| Crystal | Space group | Method | Result |
|---|---|---|---|
| La3Rh9B2As | #164 | r2SCAN | interband ε2 (3 eV) 16; interband ε2 (5 eV) 11 |
| ordered LaAu2In0.5Al1.5 | #115 | r2SCAN | interband ε2 (0.5 eV) 63; interband ε2 (0.75 eV) 34; interband ε2 (1 eV) 25; interband ε2 (1.25 eV) 23; interband ε2 (1.5 eV) 16; interband ε2 (2 eV) 16 |
| Nb8RhSi2Sb4 | #121 | r2SCAN | interband ε2 (3 eV) 15; interband ε2 (5 eV) 12 |
| intermetallic V2ReRu | #123 | r2SCAN | interband ε2 (0.5 eV) 40; interband ε2 (0.75 eV) 57; interband ε2 (1 eV) 44; interband ε2 (1.25 eV) 37; interband ε2 (1.5 eV) 46; interband ε2 (2 eV) 33 |
| HfFeSb | F-43m | r2SCAN | interband ε2 (3 eV) 16; interband ε2 (5 eV) 13 |
| rhodium zinc germanide Rh4Zn5Ge | #12 | r2SCAN | interband ε2 (0.5 eV) 47; interband ε2 (0.75 eV) 36; interband ε2 (1 eV) 26; interband ε2 (1.25 eV) 24; interband ε2 (1.5 eV) 21; interband ε2 (2 eV) 17 |
| intermetallic PtAu2Bi4 | #65 | r²SCAN+rVV10 | interband ε2 (0.5 eV) 65; interband ε2 (0.75 eV) 42; interband ε2 (1 eV) 32; interband ε2 (1.25 eV) 29; interband ε2 (1.5 eV) 26; interband ε2 (2 eV) 17 |
| magnesium ruthenium antimonide MgRu2Sb2 | #139 | r2SCAN | interband ε2 (0.5 eV) 18; interband ε2 (0.75 eV) 19; interband ε2 (1 eV) 17; interband ε2 (1.25 eV) 13; interband ε2 (1.5 eV) 15; interband ε2 (2 eV) 19 |